| Formula | Space group | Functional | Result |
|---|---|---|---|
| GeHf₄P₇ | Pm | DFT-r2SCAN | mean Bader basin volume (Hf) 12.5 Å³; mean Bader basin volume (Ge) 16.1 Å³; mean Bader basin volume (P) 19.0 Å³ |
| B₂BaGeSe₆ | P1 | DFT-r2SCAN | mean Bader basin volume (Ba) 28.3 Å³; mean Bader basin volume (Ge) 15.9 Å³; mean Bader basin volume (B) 7.0 Å³; mean Bader basin volume (Se) 29.2 Å³ |
| Cl₃IW | C2/m | r2SCAN+U+rVV10 | mean Bader basin volume (W) 14.2 Å³; mean Bader basin volume (I) 38.6 Å³; mean Bader basin volume (Cl) 29.6 Å³ |
| intermetallic Ca₂Zn | C2/m | DFT-r2SCAN | mean Bader basin volume (Ca) 23.2 Å³; mean Bader basin volume (Zn) 49.0 Å³ |
| Pb2ScUS6 | P21/c | DFT-r2SCAN | mean Bader basin volume (Pb) 24.0 Å³; mean Bader basin volume (Sc) 10.2 Å³; mean Bader basin volume (U) 18.2 Å³; mean Bader basin volume (S) 27.8 Å³ |
| SrAg₂ScF₈ (strontium silver scandium fluoride) | P-1 | DFT-r2SCAN | mean Bader basin volume (Ag) 16.9 Å³; mean Bader basin volume (Sr) 16.5 Å³; mean Bader basin volume (Sc) 8.3 Å³; mean Bader basin volume (F) 13.8 Å³ |
| RhPt3Sb4 | P2/m | DFT-r2SCAN | mean Bader basin volume (Rh) 18.0 Å³; mean Bader basin volume (Pt) 21.0 Å³; mean Bader basin volume (Sb) 20.6 Å³ |
| Cs₂UI₆ (cesium uranium iodide) | Fm-3m | r2SCAN+U | mean Bader basin volume (Cs) 44.1 Å³; mean Bader basin volume (U) 21.6 Å³; mean Bader basin volume (I) 54.4 Å³ |
| intermetallic HfNb₁₁ | Cmmm | DFT-r2SCAN | mean Bader basin volume (Hf) 16.7 Å³; mean Bader basin volume (Nb) 18.5 Å³ |
| Ba₂Mg₂Bi₂Sb (barium magnesium bismuth antimonide) | C2/m | r2SCAN+rVV10 | mean Bader basin volume (Ba) 31.4 Å³; mean Bader basin volume (Mg) 8.2 Å³; mean Bader basin volume (Bi) 57.7 Å³; mean Bader basin volume (Sb) 53.1 Å³ |
| MnSn(BO3)2 | R-3 | r2SCAN+U | mean Bader basin volume (Mn) 10.0 Å³; mean Bader basin volume (Sn) 9.7 Å³; mean Bader basin volume (B) 1.5 Å³; mean Bader basin volume (O) 13.1 Å³ |
| Ba₂GeNZn | P2₁/m | r2SCAN+rVV10 | mean Bader basin volume (Ba) 28.4 Å³; mean Bader basin volume (Zn) 19.3 Å³; mean Bader basin volume (Ge) 37.9 Å³; mean Bader basin volume (N) 17.9 Å³ |
| CdGaO₅Sb | C2/c | DFT-r2SCAN | mean Bader basin volume (Cd) 15.2 Å³; mean Bader basin volume (Ga) 8.6 Å³; mean Bader basin volume (Sb) 8.8 Å³; mean Bader basin volume (O) 13.5 Å³ |
| Mo2Mn3Ni | P63/mmc | DFT-r2SCAN | mean Bader basin volume (Mo) 16.1 Å³; mean Bader basin volume (Mn) 11.5 Å³; mean Bader basin volume (Ni) 12.9 Å³ |
| Na4ScIn3S8 | R-3m | DFT-r2SCAN | mean Bader basin volume (Na) 9.2 Å³; mean Bader basin volume (Sc) 10.2 Å³; mean Bader basin volume (In) 14.9 Å³; mean Bader basin volume (S) 30.1 Å³ |
| CdAlI₄ (cadmium aluminum iodide) | P-1 | r2SCAN+rVV10 | mean Bader basin volume (Cd) 28.1 Å³; mean Bader basin volume (Al) 6.7 Å³; mean Bader basin volume (I) 49.4 Å³ |